Calculated properties

Task: estimate the MACE-MPA-0 (machine-learned potential) result for ScBiAl2O6 (#164).
Answer: polycrystalline shear modulus in the Voigt-Reuss-Hill approximation 70.35 GPa, Young's modulus E in the Hill approximation 184.8 GPa, elastic tensor component C11 214.2 GPa, elastic tensor component C12 123.6 GPa, elastic tensor component C13 134.4 GPa and elastic tensor component C33 288.7 GPa

Q: What does PET-MAD-S 1.6 (machine-learned potential) give for LiAg2Al (#225)?
A: The polycrystalline shear modulus in the Voigt-Reuss-Hill approximation is 37.10 GPa, the Young's modulus E in the Hill approximation is 95.99 GPa, the elastic tensor component C11 is 100.0 GPa, the elastic tensor component C12 is 66.26 GPa, the elastic tensor component C44 is 62.40 GPa and the Poisson's ratio (Voigt–Reuss–Hill average) is 0.294.